First-principles data

r2SCAN+rVV10 predicts that CuInF6 (C2/m) has a band gap pressure coefficient of -2.7 meV/GPa, a calculated volume deformation potential of the band gap aV of 0.11 eV, a calculated volume deformation potential of the minimum direct band gap of 0.01 eV, a normalized volume derivative of the magnetic moment, (V/M)(dM/dV) of 0.03 and a bulk modulus of 39.7 GPa.

r2SCAN+rVV10 predicts that monoclinic CuLaSe₂ (P2₁/c, no. 14) has a band gap pressure coefficient of -56.0 meV/GPa, a calculated volume deformation potential of the band gap aV of 3.71 eV, a calculated volume deformation potential of the minimum direct band gap of 3.71 eV and a bulk modulus of 66.3 GPa.